Calculated properties

- C_Si substitutional impurity at the Er3Si5(11-21)∥Si(001) interface, 1.69 x 10^14 cm^-2: HSE06 (remark: another sort of site lies lower; a nearly equal site gives another shift; an idealized interface; the same calculation in r2SCAN failed its lab check) electron Schottky barrier height 0.64 eV, p-type Schottky barrier height 0.51 eV
- Mg/InGaAs2 (110): r2SCAN with HSE06 band edges (remark: this method failed a lab check: a barrier's change between two contacts on one III–V crystal; this method failed a lab check: a barrier's change between two nitrides or other such compounds on Si or Ge) barrier height ΦBn -0.20 eV, barrier height ΦBp 0.72 eV